First-principles data

Au2Cu2Sn [I4mm], Au-site Cd (Cd_Au) (10-fold site), 1 in 10
functional: r²SCAN+SOC
substitution energy: 0.23 eV

Hf5GaSb3 [P63/mcm], Pb substituting for Sb, 1 in 12
functional: MS0
remark: doubtful: it includes the strain energy of another functional's geometry
substitution energy: 0.80 eV

Ga2AlAs3 [C2], Ge substituting for As (site 2 of 3), 1 in 24
functional: r²SCAN+SOC
remark: doubtful: it includes the strain energy of another functional's geometry
substitution energy: 1.57 eV

KInO2 [R-3m], In-site Zn (Zn_In), 1 in 7
functional: HSE06
remark: doubtful: it includes the strain energy of another functional's geometry
substitution energy: 3.27 eV

CeMnNi4 [F-43m], Ce-site Er (Er_Ce), 1 in 4
functional: TM
remark: doubtful: it includes the strain energy of another functional's geometry
substitution energy: -0.13 eV

1T-PtSe2 [P-3m1], Cd substituting for Pt, 1 in 9
functional: r²SCAN+D3(BJ)
substitution energy: 0.77 eV

Cr23C6 [Fm-3m], Cr-site Zr (Zr_Cr) (12-fold site), 1 in 23
functional: r2SCAN
remark: doubtful
substitution energy: 0.64 eV

In5Al2PAs6 [Imm2], In-site Sn (Sn_In) (site 2 of 5), 1 in 10
functional: r2SCAN
substitution energy: 1.35 eV

MgZn3Se3Te [P3m1], Te-site Sb (Sb_Te), 1 in 4
functional: PET-OMat-S (machine-learned potential)
substitution energy: 1.42 eV

Co2Si [Pnma], Pt substituting for Co (site 1 of 2), 1 in 16
functional: PBEsol
substitution energy: 0.13 eV

Sr2Pt3Al4Ge [P-4m2], Ge-site Sn (Sn_Ge), 1 in 4
functional: MACE-MPA-0 (machine-learned potential)
substitution energy: 0.28 eV

Cd2SnSiAs4 [I-4], Sn-site Ta (Ta_Sn), 1 in 4
functional: SevenNet-l3i5 (machine-learned potential)
substitution energy: 0.68 eV

Ga5Al3As6Sb2 [Pm], Sb-site Te (Te_Sb) (next to 1 Al and 3 Ga), 1 in 4
functional: HSE06
substitution energy: 0.64 eV

Sc6RuTe2 [P31m], Te-site Se (Se_Te), 1 in 6
functional: HSE06
substitution energy: -0.50 eV

MnCo2Ge [Fm-3m], Ge-site Zn (Zn_Ge), 1 in 8
functional: PBEsol
substitution energy: 0.68 eV

RhHg2 [P4/mmm], Hg-site Mg (Mg_Hg), 1 in 16
functional: WC
remark: doubtful: it includes the strain energy of another functional's geometry
substitution energy: -0.95 eV

In7P3As4 [R3], Sn substituting for As (site 2 of 2), 1 in 8
functional: TM
remark: doubtful: it includes the strain energy of another functional's geometry
substitution energy: 1.53 eV

Pt2Si3 [P63/mmc], Si-site Au (Au_Si) (4-fold site), 1 in 18
functional: r2SCAN
substitution energy: 0.98 eV

chalcopyrite AgAlS2 [I-42d], Hg substituting for Ag, 1 in 8
functional: r2SCAN
substitution energy: 1.45 eV

CrAl5 [C2/c], Mn substituting for Cr, 1 in 6
functional: MACE-MPA-0 (machine-learned potential)
substitution energy: -0.44 eV

Sr3Pt7Zn2 [C2/m], Zn-site In (In_Zn), 1 in 6
functional: BEEF-vdW
remark: doubtful: it includes the strain energy of another functional's geometry
substitution energy: 0.45 eV

Hf2ZrTi2S10 [P3m1], Ti-site Fe (Fe_Ti) (site 1 of 2), 1 in 6
functional: r²SCAN+rVV10
substitution energy: 4.14 eV

InGa7P8 [R3m], Te substituting for P (site 3 of 8), 1 in 24
functional: r2SCAN
substitution energy: 1.71 eV

NaBa2Ta3O9 [P-3m1], O-site N (N_O) (4-fold site), 1 in 18
functional: SevenNet-l3i5 (machine-learned potential)
substitution energy: 2.46 eV

CaAu2In [P63/mmc], Ga substituting for In, 1 in 8
functional: BEEF-vdW
substitution energy: 0.08 eV

HgZn7S7Te [Pm], Zn-site Ag (Ag_Zn) (site 7 of 7), 1 in 14
functional: SevenNet-l3i5 (machine-learned potential)
substitution energy: 1.50 eV

Ga3Al3PAs5 [Pmm2], Ga-site Hg (Hg_Ga) (next to 3 As and 1 P), 1 in 6
functional: SCAN
remark: doubtful: it includes the strain energy of another functional's geometry
substitution energy: 1.69 eV

M'-yttrium orthotantalate [P2/c], Y-site Ca (Ca_Y), 1 in 4
functional: AM05
remark: doubtful: it includes the strain energy of another functional's geometry
substitution energy: 4.06 eV

Ca3Ru4Ge4 [I-43m], Ge-site Zn (Zn_Ge), 1 in 12
functional: PET-OMat-S (machine-learned potential)
substitution energy: 1.56 eV

rhombohedral ordered Mg0.5Zn0.5Sc2O4 [R3m], B substitutional on Zn, 1/4 substitution
functional: r²SCAN+rVV10
substitution energy: 2.02 eV

Cu3N (cuprous nitride) [Pm-3m], Cu-site Mg (Mg_Cu), 1 in 24
functional: r2SCAN
remark: doubtful
substitution energy: -0.59 eV

Na3Ba3SbBi2 [P31m], Ba-site Lu (Lu_Ba), 1 in 9
functional: r²SCAN+rVV10
substitution energy: 1.96 eV